DFT results

[r²SCAN+rVV10] (101̄0)-oriented β-Si₃N₄ with surface concentrations of 4.5 × 10¹⁴ NH₂/cm² and 4.5 × 10¹⁴ NH/cm², surface N atom (bonded to 3 H and Si; donating an H bond to Br, donating 2 H bonds to N; level with the adsorbate-free surface's top heavy atom) beside reacted HBr (split into Br (with no bond to the surface) and H (on N)), coverage 0.76 per nm² (remark: other products may be lower): length of the shortest nitrogen–hydrogen bond = 1.03 Å, maximum bond distance r_max(N–H) = 1.05 Å, bonded N–Si distance = 1.83 Å, r(H···N) of the shortest donated H-bond = 1.89 Å, H···Br distance of the donated hydrogen bond = 2.27 Å